Relaxed structures from a DFT study of these cases:
- the reaction Pb* + F* + HBr(g) → PbBr* + HF(g) at a top Pb atom (originally bonded to 7 F) on β-PbF2(111)
- the reaction PbBr* + F* → Pb vacancy + PbFBr(g) at a top Pb atom (originally bonded to 7 F) on β-PbF2(111)
- the reaction Pb* + 2 F* → Pb vacancy + PbF2(g) at a top Pb atom (originally bonded to 7 F) on β-PbF2(111)
- the reaction Pb* + 2 F* + HBr(g) → Pb vacancy + PbFBr(g) + HF(g) at a top Pb atom (originally bonded to 7 F) on β-PbF2(111)
- the etch reaction PbF2(s) + HBr(g) → PbFBr(g) + HF(g) of bulk PbF2 (Fm-3m)
- the reaction Pb* + F* + SiBr4(g) → PbBr* + SiFBr3(g) at a top Pb atom (originally bonded to 7 F) on β-PbF2(111)
- the reaction Pb* + 2 F* + SiBr4(g) → Pb vacancy + PbFBr(g) + SiFBr3(g) at a top Pb atom (originally bonded to 7 F) on β-PbF2(111)
- a top Pb atom (originally bonded to 7 F) carrying 1 Br (the surface has 1 F fewer) on β-PbF2(111)

They can include metastable forms and reference structures, such as a clean host or a free molecule. Learned potentials proposed many of the starting structures, and made any amorphous part.

A slab (1 Br, 53 F and 27 Pb atoms), relaxed in r2SCAN+rVV10 with the first 18 atoms held:
81
Lattice="12.4969 0 0 6.2484 10.8226 0 0 0 27.5" pbc="T T F"
F 4.166 0.001 6.001
F 8.331 0.001 6
F 12.496 0.004 6
F 2.083 3.609 6.001
F 6.249 3.609 6
F 10.413 3.61 6.001
F 4.167 7.217 6
F 8.331 7.219 6
F 12.497 7.216 6.001
Pb 4.162 2.405 6.655
Pb 8.329 2.406 6.654
Pb 12.493 2.402 6.655
Pb 6.244 6.012 6.654
Pb 10.411 6.012 6.655
Pb 14.575 6.012 6.655
Pb 8.329 9.618 6.656
Pb 12.495 9.621 6.655
Pb 16.66 9.619 6.654
F 6.249 1.21 7.543
F 10.408 8.416 7.543
F 14.586 8.416 7.543
F 2.078 1.207 7.556
F 10.417 1.206 7.555
F 4.169 4.813 7.552
F 8.33 4.812 7.553
F 12.496 4.809 7.556
F 6.247 8.418 7.552
F 4.153 2.386 9.108
F 8.337 2.388 9.108
F 12.494 2.405 9.117
F 6.248 6.014 9.119
F 10.433 6.014 9.109
F 14.557 6.014 9.109
F 8.341 9.638 9.109
F 12.498 9.621 9.089
F 16.65 9.639 9.108
Pb 2.085 1.204 10.024
Pb 6.25 1.207 10.003
Pb 10.413 1.201 10.026
Pb 4.172 4.818 10.031
Pb 8.319 4.816 10.03
Pb 12.494 4.813 10.026
Pb 6.247 8.408 10.03
Pb 10.409 8.418 10.005
Pb 14.579 8.417 10.002
F 6.248 3.585 10.85
F 8.35 7.229 10.85
F 16.642 7.225 10.849
F 4.148 0.008 10.94
F 8.343 0.009 10.94
F 12.497 7.199 10.94
F 2.097 3.617 10.968
F 10.397 3.617 10.97
F 6.244 10.807 10.968
F 2.07 1.211 12.52
F 6.246 1.188 12.493
F 10.424 1.212 12.519
F 12.497 4.797 12.52
F 4.241 4.854 12.501
F 8.249 4.859 12.503
F 6.247 8.333 12.501
F 10.426 8.422 12.493
F 14.565 8.427 12.493
Pb 4.165 0.002 13.389
Pb 6.246 3.532 13.396
Pb 10.411 3.605 13.399
Pb 14.578 3.608 13.398
Pb 12.494 7.219 13.389
Pb 8.397 7.251 13.396
Pb 16.594 7.254 13.396
Pb 6.248 10.82 13.398
Pb 14.573 10.82 13.388
F 4.179 2.395 14.025
F 8.315 2.398 14.023
F 12.495 2.406 14.019
F 10.412 6.032 14.027
F 14.579 6.033 14.025
F 8.345 9.614 14.024
F 12.497 9.62 14.032
F 16.645 9.611 14.026
Br 6.245 6.013 15.315

A slab (1 Br, 53 F and 27 Pb atoms), relaxed in r2SCAN+rVV10 with the first 18 atoms held:
81
Lattice="12.4969 0 0 6.2484 10.8226 0 0 0 27.5" pbc="T T F"
F 4.166 0.001 6.001
F 8.331 0.001 6
F 12.496 0.004 6
F 2.083 3.609 6.001
F 6.249 3.609 6
F 10.413 3.61 6.001
F 4.167 7.217 6
F 8.331 7.219 6
F 12.497 7.216 6.001
Pb 4.162 2.405 6.655
Pb 8.329 2.406 6.654
Pb 12.493 2.402 6.655
Pb 6.244 6.012 6.654
Pb 10.411 6.012 6.655
Pb 14.575 6.012 6.655
Pb 8.329 9.618 6.656
Pb 12.495 9.621 6.655
Pb 16.66 9.619 6.654
F 10.414 1.204 7.544
F 10.413 8.419 7.531
F 2.076 1.209 7.556
F 6.255 1.207 7.556
F 4.168 4.811 7.628
F 8.331 4.804 7.555
F 12.496 4.805 7.556
F 6.243 8.424 7.555
F 14.586 8.423 7.555
F 4.163 2.348 9.124
F 8.345 2.396 9.095
F 12.481 2.397 9.096
F 6.297 6.044 9.123
F 14.53 6.042 9.123
F 10.412 6.066 9.07
F 8.376 9.594 9.07
F 12.45 9.595 9.069
F 16.661 9.636 9.094
Pb 10.413 8.418 9.937
Pb 2.096 1.209 10.007
Pb 6.233 1.21 10.006
Pb 10.413 1.203 10.001
Pb 8.317 4.821 10.007
Pb 12.509 4.821 10.008
Pb 6.249 8.403 10.007
Pb 14.576 8.402 10.007
Pb 4.166 4.809 10.243
F 6.422 3.507 10.766
F 14.402 3.506 10.771
F 16.661 7.424 10.778
F 8.354 0.014 10.968
F 12.471 0.014 10.968
F 10.413 3.579 10.966
F 8.404 7.261 11.013
F 12.419 7.26 11.015
F 10.412 10.735 11.015
F 4.165 3.089 12.181
F 5.655 5.67 12.18
F 15.174 5.669 12.184
F 2.077 1.2 12.537
F 6.252 1.197 12.535
F 10.414 1.202 12.522
F 8.34 4.81 12.534
F 12.489 4.808 12.536
F 6.247 8.424 12.537
F 14.579 8.424 12.537
F 10.416 8.414 12.584
Pb 6.271 3.595 13.226
Pb 14.557 3.595 13.227
Pb 16.663 7.243 13.226
Pb 8.375 7.241 13.33
Pb 12.451 7.24 13.333
Pb 10.413 10.776 13.331
Pb 8.36 0.018 13.386
Pb 12.464 0.019 13.386
Pb 10.413 3.572 13.386
F 8.395 2.368 14.014
F 12.434 2.37 14.009
F 10.413 6.147 13.959
F 8.447 9.554 13.951
F 12.378 9.554 13.951
F 16.661 9.691 14.007
Br 4.171 4.798 15.304

A molecule (1 Br, 1 F and 1 Pb atoms), relaxed in r2SCAN+rVV10:
3
pbc="F F F"
Pb 0.518 0.883 0.161
F 1.266 -0.971 0.586
Br -1.784 0.088 -0.747
